Cl atom transfer from adsorbed SiCl$_{2}$OCH(CH$_{3}$)$_{2}$ to the Si-terminated C54-TiSi$_{2}$(111) surface, leaving SiClOCH(CH$_{3}$)$_{2}$* by r²SCAN+rVV10//rev-vdW-DF2 (remark: the same calculation in rev-vdW-DF2 missed its lab check) => E$_{a}$ from the adsorbed reactant 0.45 eV
the reaction CH3CH* → CH3* + CH* on Co/Si-terminated CoSi(100) by RPBE//rev-vdW-DF2 => E$_{a}$ from the adsorbed reactant 1.24 eV
the reaction CCN* → CN* + C* on Si-terminated TaSi2(10-12) by RPBE//rev-vdW-DF2 (remark: the surface itself rearranges) => E$_{a}$ from the adsorbed reactant 1.37 eV
dissociation of adsorbed cyclo[C(CH$_{2}$CH$_{3}$)(SiCl$_{2}$)CHCHCHCH] into adsorbed EtCp and SiCl$_{2}$ on the Si-terminated IrSi(011) surface (lattice parameters b < a < c) by rev-vdW-DF2 (remark: this method missed its lab check) => E$_{a}$ from the adsorbed reactant 1.02 eV
*CH$_{3}$CH$_{2}$NHCH$_{3}$ → *CH$_{3}$CHNHCH$_{3}$ + *H over Ru(10$\bar{1}$5) by RPBE//rev-vdW-DF2 => E$_{a}$ from the adsorbed reactant 0.55 eV, transition-state level on the energy profile, with the gas-phase reactant as zero -0.10 eV
the reaction CH3C(CH3)NH* → CH3C(CH3)N* + H* on Al-terminated Al3Ta(110) by optB88-vdW//rev-vdW-DF2 (remark: the same calculation in rev-vdW-DF2 missed its lab check; a structure isn't fully relaxed; the program warned about an electronic state) => E$_{a}$ from the adsorbed reactant 1.14 eV, transition-state level on the energy profile, with the gas-phase reactant as zero -0.16 eV
Ta(CH$_{3}$)$_{2}$NCl$_{2}$_ad → Ta(CH$_{3}$)$_{2}$Cl$_{2}$_ad + N_ad on TaN(10$\bar{1}$1) (ε phase, N termination) by r²SCAN+rVV10//rev-vdW-DF2 (remark: the same calculation in rev-vdW-DF2 missed its lab check; a lower path, on which other bonds change too, may exist; the barrier may be too low, as DFT didn't follow the whole path) => E$_{a}$ from the adsorbed reactant 1.69 eV
Al(CH3)Cl2* → AlCl2* + CH3* on Al/Ir-terminated IrAl(110) by rev-vdW-DF2 (remark: this method missed its lab check; an earlier saddle may be higher; only an estimate, as no saddle converged) => E$_{a}$ from the adsorbed reactant 0.11 eV, transition-state level on the energy profile, with the gas-phase reactant as zero -1.83 eV
CH$_{2}$CH* fragmentation step giving CH$_{2}$* + CH* on a NiSi(111) slab with an Ni/Si mixed termination by RPBE//rev-vdW-DF2 (remark: the barrier may be too low, as DFT didn't follow the whole path) => E$_{a}$ from the adsorbed reactant 1.90 eV
decomposition of adsorbed Si(CH$_{3}$)$_{3}$(OH) to adsorbed Si(CH$_{3}$)$_{2}$(OH) and adsorbed CH$_{3}$ on the Mo(110) surface by RPBE//rev-vdW-DF2 (remark: the saddle is mainly another motion than the bond's breaking) => E$_{a}$ from the adsorbed reactant 1.16 eV, transition-state level on the energy profile, with the gas-phase reactant as zero 1.02 eV
formation of MoBr$_{2}$* and NH$_{2}$* from Mo(NH$_{2}$)Br$_{2}$* on the Mo/N-terminated (001) facet of β-phase Mo$_{2}$N by optB88-vdW//rev-vdW-DF2 (remark: the same calculation in rev-vdW-DF2 missed its lab check) => E$_{a}$ from the adsorbed reactant 0.57 eV
CNH(a) → CN(a) + H(a) on TiN(100)-N/Ti by r²SCAN+rVV10//rev-vdW-DF2 (remark: the same calculation in rev-vdW-DF2 missed its lab check) => E$_{a}$ from the adsorbed reactant 0.76 eV
I abstraction from adsorbed cyclo[C(CH$_{2}$CH$_{3}$)(SiI$_{2}$)CHCHCHCH] giving adsorbed cyclo[C(CH$_{2}$CH$_{3}$)(SiI)CHCHCHCH] and adsorbed I on Ni-terminated δ-Ni$_{2}$Si(100) (b < a < c setting) by rev-vdW-DF2 (remark: this method missed its lab check) => E$_{a}$ from the adsorbed reactant 0.18 eV
Al(C$_{2}$H$_{5}$)Cl(a) → Al(C$_{2}$H$_{5}$)(a) + Cl(a) on RhAl(110)-Al/Rh by r²SCAN+rVV10//rev-vdW-DF2 (remark: the same calculation in rev-vdW-DF2 missed its lab check) => E$_{a}$ from the adsorbed reactant 0.04 eV
reaction CF3C(O)2CHC(CF3)O* → hfac* + O* on Ir(211), hfac: hexafluoroacetylacetonate by rev-vdW-DF2 (remark: this method missed its lab check) => E$_{a}$ from the adsorbed reactant 0.92 eV
the reaction AlH(iPr-amd)* → AlH* + iPr-amd* on Cu(111), iPr-amd: N,N'-diisopropylacetamidinate by rev-vdW-DF2 (remark: this method missed its lab check; DFT didn't follow the whole path) => E$_{a}$ from the adsorbed reactant 1.58 eV
*CHF$_{3}$ → *CF$_{3}$ + *H over Rh(111) by optB88-vdW//rev-vdW-DF2 (remark: the same calculation in rev-vdW-DF2 missed its lab check) => E$_{a}$ from the adsorbed reactant 0.99 eV, transition-state level on the energy profile, with the gas-phase reactant as zero 0.73 eV
reaction Hf(N(CH3)2)2* → Hf(N(CH3)2)* + N(CH3)2* on Si-terminated HfSi(210) (axes b < c < a) by r²SCAN+rVV10//rev-vdW-DF2 (remark: the same calculation in rev-vdW-DF2 missed its lab check; the saddle has no imaginary mode on a rigid slab) => E$_{a}$ from the adsorbed reactant 1.72 eV
C$_{2}$H$_{6}$* → 2 CH$_{3}$* on Si-terminated NbSi$_{2}$(10$\bar{1}$2) by optB88-vdW//rev-vdW-DF2 (remark: the same calculation in rev-vdW-DF2 missed its lab check) => E$_{a}$ from the adsorbed reactant 2.37 eV, transition-state level on the energy profile, with the gas-phase reactant as zero 2.08 eV
SiH$_{3}$Cl(ads) → SiH$_{2}$Cl(ads) + H(ads) on Si-terminated RhSi(011) (MnP type, axes b < a < c) by RPBE//rev-vdW-DF2 => E$_{a}$ from the adsorbed reactant 0.17 eV, transition-state level on the energy profile, with the gas-phase reactant as zero 0.25 eV
the reaction CH3CHCHC* → CH2CHCHC* + H* on Al-terminated Al3Ti(110) by r²SCAN+rVV10//rev-vdW-DF2 (remark: the same calculation in rev-vdW-DF2 missed its lab check) => E$_{a}$ from the adsorbed reactant 1.20 eV
Al(CH$_{3}$)BrCl(a) → Al(CH$_{3}$)Cl(a) + Br(a) on Al$_{3}$Sc(111)-Al/Sc by rev-vdW-DF2 (remark: this method missed its lab check) => E$_{a}$ from the adsorbed reactant 0.07 eV, transition-state level on the energy profile, with the gas-phase reactant as zero -1.78 eV
cyclo[CH$_{2}$CH$_{2}$CH$_{2}$CH$_{2}$CH$_{2}$CH$_{2}$]_ads → cyclo[CH$_{2}$CH$_{2}$CH$_{2}$CH$_{2}$CH$_{2}$CH]_ads + H_ads at the nickel (111) surface by rev-vdW-DF2 (remark: this method missed its lab check) => E$_{a}$ from the adsorbed reactant 0.73 eV, transition-state level on the energy profile, with the gas-phase reactant as zero 0.13 eV
CH$_{2}$CH(ads) → CH$_{2}$C(ads) + H(ads) on Al-terminated θ-phase CuAl$_{2}$(001) by rev-vdW-DF2 (remark: this method missed its lab check) => E$_{a}$ from the adsorbed reactant 1.23 eV